First-principles data

When a substrate-free (001) film of beta-Ga2O3 (C2/m) made up of 2 cationic layers (indexed on a 12.2 × 3.0 × 5.8 Å cell, bare) is calculated with one-shot HSE06 on r2SCAN+rVV10 orbitals and geometries (remark: not checked against measurements; the film left that phase as it relaxed, and what it became depends on the search; the k-mesh can miss a band edge), the ionisation energy (mean of both faces) is 7.96 eV, the electron affinity (mean of both faces) is 4.83 eV and the calculated band gap (counting any surface states) is 3.13 eV.
We ran LDA on r2SCAN+rVV10 geometries on a vacuum-separated Hf0.5Zr0.5O2 (-101) slab containing 8 cation layers and constructed from the monoclinic structure (space group P21/c) (Hf and Zr in alternate planes, with 2 H2O taken up on each face per 35 Å² cell) (remark: the same calculation in r2SCAN+rVV10 missed its lab check) and found that its surface energy (mean of both faces, relative to the crystal and free H2O at 0 K) is -0.04 J/m² and its energy change from the bare film (per H2O taken up, negative if favorable) is -1.766 eV.
We ran r2SCAN on In-doped polar orthorhombic HfO2 (Pca2₁) with In on 18.8% of cation sites and charge-compensating vacancies on 4.69% of O sites (stress-free, one quasi-random Hf26In6O61 cell, uniform polarization reversal with oxygen crossing the cation planes, through Pbcm) (remark: the same calculation in r2SCAN+rVV10 missed its lab check; real films switch at far lower fields) and found that its intrinsic coercive field from the path's steepest slope (forward) is 26.2 MV/cm and its intrinsic coercive field from the path's steepest slope (backward) is 19.8 MV/cm.
We ran r2SCAN+rVV10 on SiH(NMe2)3 adsorbed on bare amorphous InGaZnO4 (coverage 0.86 per nm², intact) (remark: one small patch, and a learned potential made the glass; at best metastable, as a reacted form is lower in r2SCAN+rVV10; a bond of the surface opens) and found that its shortest bond from adsorbate N to surface Ga is 1.94 Å, its shortest bond from adsorbate Si to surface O is 1.70 Å, its largest change in Si-N bond length on adsorption is 0.257 Å, its largest change in C-N bond length on adsorption is 0.044 Å and its largest change in Si-H bond length on adsorption is 0.031 Å.
When a single Co adatom on bare Si(100), with buckled dimers (p(2×2)) (unreacted with the surface) is calculated with r2SCAN+rVV10 (remark: this method missed its lab check; an atom lies within the surface), the binding energy against the free atom (positive if bound) is 3.85 eV.
When a surface Al atom (bonded to 4 O and F, and to F of the adsorbate; 1.8 Å below the adsorbate-free surface's top heavy atom) beside intact adsorbed NF3 on amorphous Al2O3 with 7.2 F atoms/nm² (coverage 0.90 per nm²) is calculated with HSE06 ΔSCF on r2SCAN+rVV10 geometries (remark: its lab check passed, but had no case like this; one small patch, and a learned potential made the glass; the surface is metastable, as it has a lower form; partly dissociated, with a bond stretched by over 18%; at best metastable, as a reacted form is lower), the core-level Al 2p3/2 binding-energy shift (relative to the substrate's own line) is 0.89 eV.
We ran r2SCAN+rVV10 on single cesium adatom on suspended monolayer HfS2 (1T polytype) without defects (where it lands) and found that its Bader charge of Cs is 0.90 e and its shortest Cs-S distance is 3.38 Å.
We ran LAK on cubic HfSb (space group P2_13) (r2SCAN structure) and found that its ballistic conductance per area (across the (001) plane) is 0.415 ×10¹⁵ S/m², its ballistic conductance per area (across the (110) plane) is 0.412 ×10¹⁵ S/m² and its ballistic conductance per area (across the (111) plane) is 0.422 ×10¹⁵ S/m².
We ran ωB97M-V//PBE0-D3(BJ) on the gas-phase reaction AsH2Et → AsH3 + C2H4 (remark: not checked against measurements) and found that its reaction enthalpy at 298 K is 97.7 kJ/mol, its Gibbs energy of reaction at 298 K and 1 bar is 56 kJ/mol, its Gibbs energy of reaction at 500 K and 1 bar is 28 kJ/mol and its Gibbs energy of reaction at 700 K and 1 bar is 0.0 kJ/mol.
We ran LAK on r2SCAN geometries on an O atom (neighbours Ga at 1.81 Å (which has 3 O), Ga at 1.86 Å (4 O), Zn at 2.18 Å (5 O); 3.13 Å from the defect) at an O vacancy holding one H (charge 0; as H on metal; the missing O was bonded to 2 Ga and 1 Zn; nearest metals Zn at 1.6 Å, Ga at 1.8 Å, Zn at 3.0 Å, Ga at 3.0 Å and Zn at 3.4 Å) in a-Ga-Zn-O (cation ratio Ga:Zn = 1:2) (remark: not checked against measurements; a learned potential made the glass; this form is never the stable one in HSE06) and found that its isotropic ¹⁷O hyperfine coupling is -23.1 MHz, its principal ¹⁷O hyperfine value (smallest in size) is -10.2 MHz, its principal ¹⁷O hyperfine value (middle in size) is -10.3 MHz and its principal ¹⁷O hyperfine value (largest in size) is -48.7 MHz.
When gaseous SiH(CH2)(CH3)2 is calculated with ωB97X-D3(BJ), the dipole moment is 0.62 D.
We ran RPBE-D3//r2SCAN+rVV10 on ZrCp(NMe2)3 adsorbed on bare Cu2O(111) (coverage 0.81 per nm², intact) (remark: not checked against measurements; partly dissociated, with a bond stretched by over 18%; distant slab atoms move, so it may depend on the cell's size; the surface is metastable, as it has a lower form) and found that its adsorption energy (negative if bound) is -3.24 eV.
We ran transition-state theory on rev-vdW-DF2//r2SCAN+rVV10 (no better than guessing on published processes) on the initial uptake of MoCl5 with no inhibitor on bare Mo(110) versus dried amorphous SiO2, with strained, exposed Si and 1.4 free OH per nm² (precursor at 10 Pa) (remark: this method missed its lab check on sticking probabilities; first steps on ideal surfaces, not a film's selectivity; one patch of a glass that a learned potential made; the slab has a lower form; this approach missed its lab check on selectivity; uptake on Mo(110) may be too high; uptake on dried SiO2 may be too high) and found that its log10 of the uptake rate on Mo(110) over that on dried SiO2 (250 °C) is 0.0 and its log10 of the uptake rate on Mo(110) over that on dried SiO2 (400 °C) is 0.0.
We ran PBEsol ΔSCF on r2SCAN+rVV10 geometries on an O atom (in CO; bonded to C) of reacted Cr(CO)6 (split into C5CrO5 (on Ni and Si) and CO (on Ni)) on bare NiSi(010), in the setting Pnma, whose b is the shortest axis (coverage 0.89 per nm²) (remark: its lab check passed, but had no case like this; the thin slab distorts; the surface is metastable, as it has a lower form; other products may be lower) and found that its core-level O 1s binding energy (from the Fermi level, calibrated to one measured line) is 532.69 eV.
When Cr on B's site in cubic BAs (space group F-43m) (neutral, 3 unpaired electrons) is calculated with PBEsol (partly with r2SCAN force constants) + T-matrix (remark: not checked against measurements; leaves out scattering by the defect's spin or reorientation; from a small supercell, whose images affect the defect strongly; rough, as an atom is too loosely held to be harmonic), the resonant phonon-scattering frequency is 0.94 THz.
When the F-O interstitial pair in tetragonal Al2Cu (space group I4/mcm) (θ phase structure, 96-site supercell, 4.47 Å apart, sharing no host neighbours, F beside 2 Al, O beside 4 Al) is calculated with r2SCAN (remark: leaves out electrons at density maxima between the atoms), the Bader charge of F is -1.02 e and the Bader charge of O is -1.83 e.
When an In atom (bonded to 5 O; to 6 O without the defect; 2.52 Å from the defect) at an O vacancy (charge +2; the missing O was bonded to 3 In and 1 Ga; nearest metals Ga at 2.0 Å, In at 2.3 Å, In at 2.5 Å, In at 2.7 Å and In at 3.3 Å) in a-In-Ga-O (cation ratio In:Ga = 1:1) is calculated with LAK on r2SCAN geometries (remark: such values missed their lab check, which had only other elements; a learned potential made the glass), the quadrupole coupling C_Q of ¹¹⁵In is -105 MHz.
We ran r2SCAN on an O atom (bonded to 2 In and 1 Ga; 2.82 Å from the defect) at interstitial H (charge +1; as a hydroxyl; nearest metals In at 2.6 Å, In at 2.8 Å, In at 2.9 Å, In at 3.0 Å and Ga at 3.1 Å) in amorphous In-Ga-Zn oxide (In:Ga:Zn = 2:2:1) (remark: such values missed their lab check; a learned potential made the glass) and found that its quadrupole coupling C_Q of ¹⁷O is 4.82 MHz and its field-gradient asymmetry η is 0.57.
When a single oxygen vacancy near the interface between (100)-oriented orthorhombic Hf0.5Zr0.5O2 and the amorphous SiO2 beneath it (5.9 Å into the orthorhombic Hf0.5Zr0.5O2 from interface 1, at a site bonded to 1 Hf + 2 Zr) is calculated with HSE06 (remark: one site in one model), the net spin moment (charge state +1) is 1 μB, the shortest distance across the vacancy, Hf-Zr (charge state +1) is 3.62 Å and the largest Hirshfeld spin of one atom, on Zr (charge state +1) is 0.28 μB.
When the Sn(OH)2⁺ + F dissociation pathway of isolated SnF(OH)2⁺ is calculated with ωB97M-V//ωB97X-D3(BJ) (remark: not checked against measurements), the dissociation energy at 0 K is 3.65 eV.
When the gas-phase reaction Cu(nacnac)(NCMe) → Cu(nacnac) + MeCN (NCMe: acetonitrile, nacnac: N,N'-dimethyl-2,4-pentanediiminato) is calculated with a collision-limit estimate on CCSD(T)//PBE0-D3(BJ) (remark: not checked against measurements), the log10 of an upper bound on the high-pressure rate constant in s⁻¹ (200 °C) is 8.4, the log10 of an upper bound on the high-pressure rate constant in s⁻¹ (300 °C) is 9.9 and the log10 of an upper bound on the high-pressure rate constant in s⁻¹ (400 °C) is 10.9.
When the gas-phase dissociative ionization e⁻ + CHF2Br → CHFBr⁺ + F + 2 e⁻ is calculated with ωB97M-V//ωB97X-D3(BJ), the thermochemical threshold energy at 0 K is 13.30 eV.
We ran PBEsol on HSE06 geometries on Sn on Hf's site next to a vacancy of O in monoclinic HfO2 (space group P21/c) (charge +1, spin 1/2, on the O site with 3 Hf at a mean 2.08 Å, about C1 symmetry, nucleus: O with 3 Hf at 2.14 to 2.21 Å and 1 Sn at 2.18 Å, 2.18 Å from the atom with the most spin) (remark: this charge is never the stable one) and found that its isotropic ¹⁷O hyperfine coupling a is -58.8 MHz, its axial ¹⁷O hyperfine coupling b (A∥ = a + 2b) is -13.4 MHz, its quadrupole coupling eQVzz/h of ¹⁷O is -2.33 MHz and its net spin on the atom (in its Voronoi cell) is 0.094 electrons.
We ran HSE06 on hexagonal Pt2LaB (space group P6_222) (r2SCAN structure) and found that its ballistic conductance per area (across the (0001) plane) is 0.259 ×10¹⁵ S/m², its ballistic conductance per area (across the (10-10) plane) is 0.210 ×10¹⁵ S/m², its ballistic conductance per area (across the (11-20) plane) is 0.213 ×10¹⁵ S/m² and its ballistic conductance per area (across the (10-11) plane) is 0.233 ×10¹⁵ S/m².